Calculated properties

When an ordered monolayer of the phosphonic acid C11H25O3P (R-PO(OH)2 → RPO3H* + ½ H2, R = undecyl) on bare Ni(111) (3.21 molecules per nm², 1 per cell) is calculated with r²SCAN+rVV10 on rev-vdW-DF2 geometries (remark: not checked against measurements; uncertain by about 0.2 μB), the change in the ferromagnetic slab's spin moment on coating is 0.2 μB per molecule.